DFT results

Cs₂MgO₂ (Ibam, orthorhombic) was studied in hybrid DFT (HSE06), where its net magnetization equals 0.00 μB per atom.
The (110) surface of orthorhombic SiS2 (Ibam) was studied in DFT (r2SCAN), where its ionization potential (IP) equals 6.52 eV.
Within DFT (r2SCAN), YMnFeO₄ (P2₁/c, monoclinic) is found to have a weighted surface energy of the Wulff shape of 0.79 J/m², a fraction of the Wulff shape covered by the predominant {hkl} family of 40 %, a flatness of the equilibrium crystal shape of 1.22, a crystal elongation from the Wulff construction of 1, a sphericity Ψ of the equilibrium particle shape of 0.84 and a formation energy at a particle size of 5 nm of -2.466 eV/atom.
Zn₂In₄Se₇S (R3m, rhombohedral) was studied in G₀W₀@r²SCAN (with r²SCAN's spin-orbit coupling added), where its calculated direct bandgap E_g,dir (G0W0 with SOC) equals 1.32 eV and its calculated energy of the minimum direct gap above E_g in G₀W₀ with SO coupling equals 0.06 eV.
Within a hydrogen-like model (on r²SCAN's band mass), the Cuᵢ defect in chalcopyrite beryllium silicon nitride (remark: a hydrogen-like estimate) is found to have a donor ionization energy of 0.07 eV.
Within DFT (r2SCAN), VMnFeSi (F-43m, cubic) is found to have a shear modulus of 174 GPa and a Young's modulus E of 431 GPa.
Within DFT (r2SCAN), the (10-1) surface of Pr10Ge6O27 (P1) is found to have a γ_surf of 1.25 J/m².
CmBO₃ (R-3c, rhombohedral) was studied in DFT (r2SCAN), where its shear modulus equals 46 GPa and its Young's modulus E equals 123 GPa.
Within hybrid DFT (HSE06), BiAlS₃ (Pm, monoclinic) is found to have a calculated E_g of 2.74 eV.
La4Al2O9 (P21/c) was studied in hybrid DFT (HSE06), where its average volume per atom equals 15.7 A^3/atom.
Y2MgGeO6 (P21/c) was studied in hybrid DFT (HSE06), where its average volume per atom equals 10.9 A^3/atom.
HfSn₂O₆ (Cmmm, orthorhombic) was studied in DFT (r2SCAN), where its net magnetization equals 0.00 μB per atom.
Hf₃Ta₃Sn₂C₄ (P-3m1, trigonal) was studied in DFT (r2SCAN), where its E_form equals -0.71 eV/atom.
ZnInAl4As5Te (Pmn21) was studied in DFT (r2SCAN), where its density ρ equals 4.45 g/cm^3, its energy above the convex hull of competing phases equals 17 meV atom⁻¹ and its E_coh equals 3.46 eV/atom.
Within DFT (PBEsol), the (010) surface of KAg₃GaTa₃O₁₂ (P2₁/m, monoclinic) is found to have a γ_surf of 0.78 J/m².
The (112) surface of Be₂GaPN₄ (I-42m, tetragonal) was studied in DFT (r2SCAN) (remark: may be polar), where its γ_surf equals 2.66 J/m².
Within DFT (r2SCAN), Mo₂Pd (C2/m, monoclinic) is found to have a compression modulus of 241 GPa.
Within DFT (r2SCAN), Hf31RuO64 (Cm) (remark: the magnetic order is undecided) is found to have a largest site-resolved magnetic moment of 1.14 Bohr magnetons and a magnetization of 0.02 T.
Ba₂Sc₄Os₂SnGe (P4/nmm, tetragonal) was studied in r²SCAN, for its lowest face, where its E_surf equals 0.24 J/m² and its work function equals 1.65 eV.
Ti₄Mo₃Co (R-3m, rhombohedral) was studied in DFT (r2SCAN), where its average volume per atom equals 15.0 A^3/atom.
Within r²SCAN+rVV10, K₂VSbSe₂S₃ (Pm, monoclinic) is found to have an E_form of -0.99 eV/atom.
The (11-20) surface of Be27PoS26 (R3m) was studied in DFT (r2SCAN), where its γ_surf equals 0.58 J/m².
Within DFT (r2SCAN), the (111) surface of spinel CuRh₂S₄ (Fd-3m, cubic) is found to have a γ_surf of 0.97 J/m².
Within r²SCAN+rVV10, SrY₃O₅ (Cmcm, orthorhombic) is found to have an E_form of -3.52 eV/atom.
The Oᵢ defect in Ra₉Sn₄O₁₇ (I-4, tetragonal) was studied in DFT (r2SCAN), where its relaxation volume Ω_rel of an interstitial oxygen atom equals 10.7 Å3 and its ΔM_tot of the cell on adding one O atom equals 2 Bohr magnetons.
CaAl₂SiO₆ (P2₁/c, monoclinic) was studied in DFT (r2SCAN), where its average volume per atom equals 10.5 A^3/atom.
Within DFT (r2SCAN), FeCoAs (P-62m, hexagonal) is found to have a shear modulus of 74 GPa and a Young's modulus E of 193 GPa.
The (102) surface of LiAuO₂ (P4₂/mmc, tetragonal) was studied in DFT (r2SCAN), where its γ_surf equals 1.18 J/m².
Within hybrid DFT (HSE06), beryllium sulfate (BeSO₄) (R32, rhombohedral) is found to have a calculated E_g of 8.39 eV.
Al₄Mo₂O₉ (P-3c1, trigonal) was studied in r²SCAN+U, where its E_form equals -2.88 eV/atom.
Within DFT (r2SCAN), protoenstatite (magnesium metasilicate) is found to have an E_form of -3.06 eV/atom. When MgSiO3 (Pbcn) is measured, the formation enthalpy is -3086.2 kJ/mol for Mg2Si2O6, or -3.1986 eV/atom (protoenstatite, 298 K).
andalusite (Al₂SiO₅) was studied in DFT (r2SCAN), where its density ρ equals 3.15 g/cm^3, its energy above the convex hull of competing phases equals -5 meV atom⁻¹ and its E_coh equals 6.46 eV/atom. As measured, it has a density of 3.15 g/cm³ (andalusite).